Simulation summary

- elementary step TiF4(ads) + Al(ads) → TiF3(ads) + AlF(ads) on Al-terminated Al3Ti(110) at a precoverage of 17.1 Al nm⁻², 1.4 nm² cell: r2SCAN+rVV10//rev-vdW-DF2 (remark: the same calculation in rev-vdW-DF2 missed its lab check on clean surfaces' barriers; the surface itself rearranges; the layer rearranges into a higher form than its reference, and a lower one may exist; a structure isn't fully relaxed; the barrier may be too low, as DFT didn't follow the whole path; DFT didn't follow the whole path) barrier height from the separately adsorbed reactants 0.09 eV
- the reaction Pt(MeCp)(CH2)(CH3)2* → Pt(MeCp)(CH3)2* + CH2* on Si-terminated PtSi(011) (axes b < a < c): harmonic transition-state theory on r2SCAN+rVV10//rev-vdW-DF2 (remark: the same calculation in rev-vdW-DF2 missed its lab check on barriers) log10 of the forward rate constant in s⁻¹ at 200 °C 6.3, log10 of the forward rate constant in s⁻¹ at 300 °C 7.5, log10 of the forward rate constant in s⁻¹ at 400 °C 8.4, base-10 logarithm of the per-site reverse rate constant in s⁻¹ at 300 °C and unit coverages 5.7
- pristine Ag(111), ordered monolayer of the phosphonic acid C8H19O3P (R-PO(OH)2 → RPO3* + H2, R = octyl), 4.63 molecules per nm², 1 per cell: BEEF-vdW on rev-vdW-DF2 geometries (remark: this kind of calculation missed its lab check; such changes were mostly too negative) work-function modification Δϕ due to the coating 0.77 eV
- As2Se3 (C2/m), Ca on As's site, on the 4i site with 6 Se neighbours at a mean 2.68 Å: DD-RSH-CAM nearest-neighbour Ca–Se distance, charge state -1 2.85 Å, Δr(Ca) from the lattice site, q = -1 0.19 Å
- α-Al2O3, N-Cu pair (N(O)–Cu(i)), charge +3, spin 3/2, about C1 symmetry, nucleus: O with 4 Al at 1.89 to 2.17 Å and 1 Cu at 1.93 Å, 2.75 Å from the atom with the most spin: HSE06 ¹⁷O A-tensor eigenvalue of smallest magnitude -4.86 MHz, ¹⁷O principal hyperfine coupling constant (middle by magnitude) -6.32 MHz, ¹⁷O principal hyperfine coupling constant (largest in magnitude) -33.0 MHz, core-polarization contribution to the ¹⁷O isotropic hyperfine coupling constant 7.65 MHz
- the reaction CH3CH2I* → C2H5* + I* on Mo(110) precovered with 8.9 Cl per nm², 1.12 nm² cell: harmonic transition-state theory on r2SCAN+rVV10//rev-vdW-DF2 (remark: the same calculation in rev-vdW-DF2 missed its lab check on clean surfaces' barriers; the layer rearranges into a higher form than its reference, and a lower one may exist; the barrier may be too high, as the path starts above the reactants' lowest state; the saddle is mainly another motion than the bond's breaking) base-10 logarithm of the per-site reverse rate constant in s⁻¹ at 300 °C and unit coverages 3.9
- Au(100) slab, initially bare, with H surface coverage of 8.9 atoms per square nanometre, removal of one surface atom as Au(g), 1.34 nm² cell: rev-vdW-DF2//r2SCAN+rVV10 (remark: not checked against measurements; an upper bound) energy cost of removal at the easiest site found, with any ligands abstracted from the surface 3.82 eV
- reaction AlCpI* → AlI* + (Cp)* on Al/Co-terminated CoAl(110): harmonic transition-state theory on rev-vdW-DF2 (remark: this method missed its lab check on barriers; an adsorbate's ring lies on the surface, and has nearly left its metal; the program warned about an electronic state) log10 of the forward rate constant in s⁻¹ at 200 °C 7.3, log10 of the forward rate constant in s⁻¹ at 300 °C 8.4, log10 of the forward rate constant in s⁻¹ at 400 °C 9.2
- C interstitial near the SiO2/4H-SiC(1-100) interface, 1.1 Å into the amorphous SiO2 from interface 1, bonded to 1 C + 1 O at charge +2, bonded to 1 O + 2 Si at charge -2, Fermi level at the VBM of 4H-SiC, against graphite: r2SCAN (remark: one site in one model; includes a wider rearrangement of the stack; its rebonding leaves an atom further out short of a bond; the defect moves or rebonds away from this site; its depth differs with its charge; not checked against measurements) defect formation energy in charge state +1 2.56 eV
- α-quartz SiO2, B-S pair (B(Si)–S(O)), charge +2, spin 1/2, about C1 symmetry, nucleus: B with 3 O at 1.32 to 1.52 Å, part of the defect, 3.53 Å from the atom with the most spin: HSE06 (remark: in a test radical the isotropic part was over 25% off the all-electron value) smallest-magnitude ¹¹B A-tensor principal component 0.59 MHz, boron-11 HFC principal value (second largest in magnitude) -1.09 MHz, boron-11 HFC principal value (largest in magnitude) -1.35 MHz, core polarisation term of the ¹¹B isotropic HFCC 0.03 MHz
- O_i point defect near the interface of a-HfO2 on a-InGa3Zn2O8, 1.0 Å into the amorphous InGa3Zn2O8 from interface 2, bonded to 1 Hf + 1 In + 2 O at charge +2, bonded to 2 Hf + 1 In at charge -2: HISS (remark: one site in one model; the defect moves or rebonds away from this site; not converged with the cell's size; the same calculation in HSE06 missed its lab check) E(0/-2) − E_V, with E_V of amorphous InGa3Zn2O8 2.71 eV
- surface decomposition of SiF2CH3* to SiFCH3* + F* on the Si termination of Mo5Si3(110): RPBE//rev-vdW-DF2 transition-state energy relative to the adsorbed reactant 0.43 eV